Compound  Symmetry  Case  Functional  Energy of a vacancy of the least electronegative element [eV]  Change of the net moment by a vacancy [μB]
Ta5C3N  Cm  neutral Ta vacancy  DFT-r2SCAN  2.77  0.00